crystal  space group  lab value  theory  remark  heat of formation [eV/atom]
YFe2Al2  I4/mmm  -  HSE06  doubtful: it relaxed to a cell whose proportions differ from the given one's by over 8%  -0.06
Au5Sn  P2/m, #10  Au5Sn (ζ′, hcp, R32): formation enthalpy -34.8 kJ/mol  GGA-PBEsol  -  -0.03
CaMg2AsSb  P3m1  -  GGA-PBEsol  -  -0.81
Mo2IrAg2Pt3  Pmm2, #25  -  GGA-PBEsol  -  0.02
GaBNAs  Pmm2, #25  -  RPA@r²SCAN  -  -0.03
Rb3TaSe4  I-43m  -  HSE06  -  -1.24
C4H11NO2Te  Pmn21, #31  -  r²SCAN+D3(BJ)  -  -0.24
Hf2Pt3Ni3  Pmmm, #47  -  GGA-PBEsol  -  -0.85
LuCu6Se8  Fm-3m, #225  -  GGA-PBEsol  -  -0.25
Mg4Rh2NiAu  R-3m, #166  -  r²SCAN  -  -0.47
WPt3S8  C2/m, #12  -  r²SCAN+rVV10  -  -0.48
C3H5Br5NNb  Pna21  -  r²SCAN+D3(BJ)  -  -0.58
Ca2HfSnPN3  Pm, #6  -  r²SCAN  -  -0.97
HfNi5As  P4/mmm, #123  -  SevenNet-0 (machine-learned potential)  -  -0.41
MnCo3  P63/mmc, #194  -  optB88-vdW  doubtful: it includes the strain energy of another functional's geometry  0.14
Ti2Pd3NiGe3  Amm2, #38  -  optB88-vdW  doubtful: it includes the strain energy of another functional's geometry  -0.41
CaY3Al8  R3m, #160  -  MACE-MPA-0 (machine-learned potential)  -  -0.48
MgGa  C2/m  MgGa (I41/a): formation enthalpy -21.07 kJ/mol (derived from measured fusion and liquid mixing enthalpies, fusion and mixing calorimetry)  GGA-PBEsol  -  -0.13
K2MgPbI6  Fm-3m, #225  -  LDA  doubtful: it includes the strain energy of another functional's geometry  -1.36
KLaTi2O6  P4/mmm  -  MACE-MPA-0 (machine-learned potential)  -  -3.20
Ba3Nb2ZrO9  P-3m1, #164  -  r²SCAN  -  -3.32
V2ReAl  P42/mmc  -  MS1  -  -0.33
Mg2VO3  C2/m, #12  -  AM05  doubtful: it includes the strain energy of another functional's geometry  -2.44
Li2HgSnS2Te2  Fmm2  -  HSE06  doubtful: it includes the strain energy of another functional's geometry  -0.68
Sn3S4Te2  P-3m1, #164  -  mBEEF  doubtful: it includes the strain energy of another functional's geometry  -0.22
Mg2RuGa  P63/mmc, #194  -  HSE06  doubtful: it includes the strain energy of another functional's geometry  -0.25
Y4Sb3Se  Pmm2, #25  -  BEEF-vdW  -  -1.23
CrCo2  Pnma  -  r²SCAN  -  0.29
Cu2InBi3  Amm2  -  r²SCAN  -  0.24
Li2ZnGeS4  I-42m, #121  -  r²SCAN  -  -1.04
ordered SnS0.75Se0.25  Amm2, #38  -  LDA  doubtful: it includes the strain energy of another functional's geometry  -0.51
ordered GeS0.75Se0.25  Pmm2, #25  -  revTPSS  doubtful: it includes the strain energy of another functional's geometry  -0.27